compound; symmetry; system; functional; result
Ca3N2 (calcium nitride); #206; (111) surface; DFT (r2SCAN); IP 2.4 eV
intermetallic PdPt7; #225; -; DFT (r2SCAN); formation energy 0.0 eV/atom
CsFeO2 (cesium iron oxide); #136; -; r2SCAN+U; "density 4.10 g/cm³; energy relative to competing phases 103 meV per atom"
K2Ag4S3 (potassium silver sulfide); #12; -; r2SCAN+rVV10; net spin moment 0.0 μB/atom